Calculated properties

According to r2SCAN, an O atom (bonded to 2 In, 1 Ga and 1 Zn; 3.39 Å from the defect) at interstitial H (charge -1; as a hydroxyl; nearest metals Zn at 2.4 Å, Ga at 2.4 Å, Ga at 2.5 Å, In at 2.7 Å and Zn at 2.7 Å) in melt-quenched amorphous InGaZnO4 (quench rate 270 K/ps) (remark: such values missed their lab check; a learned potential made the glass; the structure isn't a minimum in HSE06; it may ionize in a larger cell; metals trap two of the electrons, and in HSE06 such forms are almost never as stable as charge +1) has a ¹⁷O quadrupole coupling constant (C_Q) of -2.57 MHz and an electric-field-gradient (EFG) asymmetry η of 0.66.